According to GGA-PBEsol, a neutral Sc vacancy (next to 1 Cu, 4 Ir, 3 Mg and 6 Sc) in MgSc4Ir2Cu [R-3m] (32-atom cell, from the pure elements) has a formation energy E_f of 1.0 eV.
At the r²SCAN level, the neutral point defect V_Ag (4-fold site) in tetragonal Ba2Ag3In4Ga [P-4m2, no. 115] (pure-element reservoirs, 30-atom supercell) shows a formation energy E_f of 0.5 eV.
According to PET-OMAD-S (machine-learned potential), the neutral point defect V_Sb (site 2 of 3) in tetragonal La2Pd3AuSb4 [P-4m2, no. 115] (pure-element reservoirs, 30-atom supercell) (remark: doubtful: it relaxed to a cell whose proportions differ from the given one's by over 8%) has a formation energy E_f of 0.9 eV.
According to HSE, a neutral As vacancy in GaB2As2Sb [Cm] (30-atom cell, from the pure elements) (remark: doubtful: it includes the strain energy of another functional's geometry) has a formation energy E_f of 0.8 eV.
At the MACE-MPA-0 (machine-learned potential) level, the neutral point defect Co_Rh in tetragonal Rh4Co [I4/m, no. 87] (Co-rich limit, 30-atom supercell) shows a formation energy E_f of 0.2 eV.
According to GGA-PBEsol, the neutral point defect La_Ru in tetragonal La2RuAgC [P4/mmm, no. 123] (pure-element reservoirs, 30-atom supercell) has a formation energy E_f of 3.1 eV.
At the r²SCAN level, the neutral point defect V_Ag in monoclinic AgCd2GaSe4 [Cm, no. 8] (pure-element reservoirs, 32-atom supercell) shows a formation energy E_f of 0.9 eV.
According to DFT-LDA, a neutral Mo vacancy (next to 6 Te) in WMo3S4Se2Te2 [P3m1] (36-atom cell, from the pure elements) (remark: doubtful: it includes the strain energy of another functional's geometry) has a formation energy E_f of 2.4 eV.
At the rVV10 level, a neutral Cl interstitial in MnCl4 [C2/c] (30-atom cell, Mn-rich) shows a formation energy E_f of 2.3 eV.
At the r²SCAN level, the neutral point defect V_Si in hexagonal Ni3ZnSi2 [P6/mmm, no. 191] (pure-element reservoirs, 36-atom supercell) shows a formation energy E_f of 2.8 eV.
According to r²SCAN, the neutral point defect Sb_i in tetragonal Ga2Al3Sb5 [I-4m2, no. 119] (pure-element reservoirs, 30-atom supercell) has a formation energy E_f of 3.9 eV.
At the r²SCAN level, a neutral Mo-on-Si antisite (next to 6 Co, 1 Mo and 6 Si) in MoCo3Si4 [R3] (32-atom cell, from the pure elements) shows a formation energy E_f of 1.7 eV.
According to DFT-LDA, the neutral point defect V_Hf (site 2 of 2) in hexagonal Hf4ZnInN2 [P-6m2, no. 187] (pure-element reservoirs, 32-atom supercell) (remark: doubtful: it includes the strain energy of another functional's geometry) has a formation energy E_f of 4.1 eV.
At the r²SCAN level, the neutral point defect Zn_Al in tetragonal Ti2Ir2Co2ZnAl [P-4m2, no. 115] (pure-element reservoirs, 32-atom supercell) shows a formation energy E_f of 1.4 eV.
At the r²SCAN level, the neutral point defect V_Ba (next to 8 Ba) in orthorhombic Ba3Sr [Cmcm, no. 63] (Sr-rich limit, 32-atom supercell) shows a formation energy E_f of 1.0 eV.
At the r2SCAN+SOC level, the neutral point defect Ga_Sb (site 1 of 3) in triclinic In5GaSb6 [P1, no. 1] (pure-element reservoirs, 36-atom supercell) (remark: doubtful: it includes the strain energy of another functional's geometry) shows a formation energy E_f of 1.3 eV.
At the r2SCAN-L level, the neutral point defect Pb_Zr (17-fold site) in hexagonal Zr5Pb3O [P6_3/mcm, no. 193] (pure-element reservoirs, 36-atom supercell) (remark: doubtful: it includes the strain energy of another functional's geometry) shows a formation energy E_f of 2.1 eV.
According to BLYP, a neutral N interstitial in Pt2Pd5Al [Pbam] (32-atom cell, from the pure elements) (remark: doubtful: it includes the strain energy of another functional's geometry) has a formation energy E_f of 2.5 eV.
At the r2SCAN+rVV10 level, the neutral point defect Ta_Co in hexagonal TaCo [P6_3/mmc, no. 194] (Co-rich limit, 36-atom supercell) (remark: doubtful: it includes the strain energy of another functional's geometry) shows a formation energy E_f of 0.9 eV.
According to GGA-PBEsol, the neutral point defect H_i in orthorhombic ScAl2 [Cmmm, no. 65] (Al-rich limit, 72-atom supercell) has a formation energy E_f of 0.2 eV.
According to r²SCAN, the neutral point defect V_Cu (6-fold site) in trigonal Sc3Cu4Sn2 [P31m, no. 157] (pure-element reservoirs, 27-atom supercell) has a formation energy E_f of 1.5 eV.
According to HSE, the neutral point defect V_Bi in tetragonal Y5Bi4S [I4/m, no. 87] (pure-element reservoirs, 30-atom supercell) (remark: doubtful: it includes the strain energy of another functional's geometry) has a formation energy E_f of 3.3 eV.
At the HSE level, the neutral point defect V_Si (site 1 of 4) in trigonal PbSi2C3 [P3m1, no. 156] (pure-element reservoirs, 36-atom supercell) (remark: doubtful: it includes the strain energy of another functional's geometry) shows a formation energy E_f of 3.4 eV.
At the MS2 level, a neutral Ba interstitial in Ba2Ga3Si [P-6m2] (24-atom cell, from the pure elements) (remark: doubtful: it includes the strain energy of another functional's geometry) shows a formation energy E_f of 2.5 eV.
According to r²SCAN, the neutral point defect V_Ga in hexagonal Ba3In3Ga2 [P6_3/mmc, no. 194] (pure-element reservoirs, 32-atom supercell) has a formation energy E_f of 1.2 eV.
According to DFT-LDA, the neutral point defect V_As (site 3 of 4) in a sheet of SiAs2 (As-rich limit, 48-atom supercell) (remark: doubtful: it includes the strain energy of another functional's geometry) has a formation energy E_f of 1.9 eV.
At the MACE-MPA-0 (machine-learned potential) level, the neutral point defect Li_i in GaSb (Sb-rich limit, 32-atom supercell) shows a formation energy E_f of -0.3 eV.
At the MACE-MPA-0 (machine-learned potential) level, the neutral point defect In_Sn in orthorhombic SnIn2GeP4 [Fmm2, no. 42] (pure-element reservoirs, 32-atom supercell) (remark: doubtful: it relaxed to a cell whose proportions differ from the given one's by over 8%) shows a formation energy E_f of -0.4 eV.
At the optB88-vdW level, the neutral point defect Se_S in tetragonal Li4SSe [P4/mmm, no. 123] (pure-element reservoirs, 48-atom supercell) (remark: doubtful: it includes the strain energy of another functional's geometry) shows a formation energy E_f of 0.5 eV.
According to r²SCAN, the neutral point defect V_Cd (site 1 of 2) in rhombohedral YCd2BiO6 [R3, no. 146] (pure-element reservoirs, 40-atom supercell) has a formation energy E_f of 5.8 eV.
According to r²SCAN, the neutral point defect V_Pt (next to 4 Pd and 8 Pt) in monoclinic Pt5PdAg2 [C2/m, no. 12] (pure-element reservoirs, 32-atom supercell) has a formation energy E_f of 0.9 eV.
According to r2SCAN+rVV10, a neutral B-on-As antisite (site 2 of 2) in B3N2As [P3m1] (48-atom cell, from the pure elements) (remark: doubtful) has a formation energy E_f of -3.5 eV.